Simulation summary

With HISS, we obtain for an O vacancy with added H near the interface of amorphous HfO2 on amorphous In2O3 (5.4 Å into the amorphous HfO2 from interface 1) (remark: one site in one model; one charge is only metastable; the passivant doesn't stay bonded at the defect; includes a wider rearrangement of the stack; the same calculation in HSE06 missed its lab check) a thermodynamic charge-state transition energy (+3/+1) measured from the valence band top of amorphous In2O3 of 3.99 eV.